Computed values

We ran RPBE at r2SCAN's lattice on the C_Si–P_Si center in β-Si3N4 (P6_3/m) (q = -1, point group C1) and found that its smallest bond length r(P–N) at the defect centre is 1.547 Å and its mean separation of the defect's carbon atom from 3 neighbouring nitrogen atoms is 1.510 Å.